When tetragonal AlY₂N₃ (I4/mmm) is calculated with PET-OMat-S (machine-learned potential), the volume is 13.2 Å³/atom.